DFT results

With r2SCAN-L, we obtain for a tungsten dopant on a tantalum site (16-fold site) in Ta3Nb3Co7 in R3m (1 out of 12) (remark: doubtful: it includes the strain energy of another functional's geometry) a substitution energy E_sub of 0.56 eV.
With HSE06, we obtain for a neutral vacant nickel site (site 1 of 2) in PtNi6Ge in P-6m2 (simulation box of 24 atoms) a density of states within about 0.4 eV of the Fermi energy of 0.312 states/eV per atom, a spin polarisation of the electronic states near the Fermi level of -16.84 %, a net μ_spin per cell of 13.68 μ_B and a largest local spin magnetic moment μ_spin of 0.899 μ_B.